optB88-vdW run on NbWS2Se2 (No. 156), neutral W vacancy defect, 24-atom simulation cell, with respect to the elemental phases (remark: doubtful: it includes the strain energy of another functional's geometry) finished: ΔEf = 4.8 eV
r2SCAN+D4 run on Na4Mg4Sb3P (No. 8), neutral Sb-on-P antisite defect, 48-atom simulation cell, with respect to the elemental phases (remark: doubtful: it includes the strain energy of another functional's geometry) finished: ΔEf = 0.0 eV
r2SCAN+rVV10 run on Ga4Se3S (No. 156), neutral Ga-on-S antisite defect, 32-atom simulation cell, with respect to the elemental phases (remark: doubtful: it includes the strain energy of another functional's geometry) finished: ΔEf = 3.4 eV
DFT-PBEsol run on K2PdCl4 (P4/mmm), neutral K vacancy, under +0.75% of biaxial strain in the (001) plane, 28-atom cell, from the pure elements finished: ΔEf = 4.5 eV
DFT-PBE run on Mg2ZnSTe2 (P3m1), neutral O interstitial, 24-atom cell, from the pure elements (remark: doubtful: a reported test of magnetic order or of stability may not show what is said of it) finished: ΔEf = -2.3 eV
DFT-PBEsol run on Nb2MoSi6 (No. 21), neutral Nb vacancy defect, 36-atom simulation cell, with respect to the elemental phases finished: ΔEf = 3.7 eV
PET-OMat-S (machine-learned potential) run on Ga3Al2As4Sb (No. 160), neutral Sb-on-As antisite defect (site 4 of 4), 30-atom simulation cell, with respect to the elemental phases finished: ΔEf = 0.8 eV
DFT-PBEsol run on ScSn3 (No. 194), neutral interstitial C, Sc-rich environment, 24 atoms per supercell finished: ΔEf = 1.8 eV
PBE+D3(BJ) run on Mo4S7Se (No. 156), neutral S-on-Se antisite defect, 48-atom simulation cell, with respect to the elemental phases finished: ΔEf = -0.6 eV
DFT-r2SCAN run on NbSSe (No. 6), neutral interstitial H, 36-atom simulation cell, with respect to the elemental phases (remark: doubtful: it includes the strain energy of another functional's geometry) finished: ΔEf = -0.5 eV
DFT-r2SCAN run on PtNi3Si4 (Pmc21), neutral Ni-on-Si antisite (site 3 of 4), 32-atom cell, from the pure elements (remark: doubtful: it includes the strain energy of another functional's geometry) finished: ΔEf = 1.2 eV
DFT-PBEsol run on PbMoO4 (No. 15), neutral Pb vacancy defect, 24-atom simulation cell, with respect to the elemental phases finished: ΔEf = 5.2 eV
DFT-r2SCAN run on InGaBAs3 (No. 156), neutral In-on-Ga antisite defect, 24-atom simulation cell, with respect to the elemental phases finished: ΔEf = 0.6 eV
MACE-MPA-0 (machine-learned potential) run on Ge2Sc2Te5 (No. 164), neutral interstitial H, 36-atom simulation cell, with respect to the elemental phases (remark: doubtful: it includes the strain energy of another functional's geometry) finished: ΔEf = 1.9 eV
DFT-r2SCAN run on InGa2AlSb4 (No. 25), neutral native Al interstitial, 32-atom supercell at -2.25% (100) epitaxial strain ({100} in tetragonal indexing), pure-element chemical potentials (remark: doubtful: it includes the strain energy of another functional's geometry) finished: ΔEf = 2.7 eV
SevenNet-0 (machine-learned potential) run on GeBiSb3Te7 (P3m1), neutral Ge interstitial, 36-atom cell, from the pure elements (remark: doubtful: it includes the strain energy of another functional's geometry) finished: ΔEf = 0.5 eV